Computed values

1. monoclinic MgCdZnSe3 [#8]: r2SCAN meta-GGA average Se-site bond length (4 nearest neighbors) 2.563 angstrom